{"compound": "Ga solute diffusion along the fcc-Al Σ7 (321)/[-111] symmetric tilt GB", "method": "r2SCAN", "remark": "this method missed its lab check", "energy of the substitutional Ga above the most stable state of Ga there [eV]": 0.00, "energy of the pair of substitutional Ga and a vacancy on Al sites above the most stable state of Ga there [eV]": 0.33, "energy of the Ga interstitial or interstitialcy above the most stable state of Ga there [eV]": 0.35}